{"formula": "amorphous InGaZnO4", "case": "O atom (of a hydroxyl; neighbours Zn at 1.96 Å (which has 4 O), Zn at 2.14 Å (5 O), Ga at 2.30 Å (6 O); H at 0.983 Å; 0.98 Å from the defect) at interstitial H (charge +1; as a hydroxyl; nearest metals Ga at 2.5 Å, Zn at 2.5 Å, Zn at 2.7 Å, Ga at 2.8 Å and Ga at 3.0 Å), 1 eV broadening, energy scale calibrated to ZnO's measured peak", "xc": "r2SCAN with a full core hole", "remark": "not checked against measurements; a learned potential made the glass; includes a lasting rearrangement of the glass", "cross-section at the top of the only O K-edge NEXAFS peak [Mb]": 1.32}